At the r²SCAN level, interstitial Ti in Ga3AlP4 (P-43m) (an ordered alloy) shows a closest titanium–phosphorus distance, charge state +4 of 2.35 Å, a closest titanium–gallium distance, charge state +2 of 2.58 Å, a closest titanium–gallium distance, charge state +1 of 2.54 Å, a closest titanium–gallium distance, charge state 0 of 2.52 Å and a closest titanium–gallium distance, charge state -1 of 2.51 Å.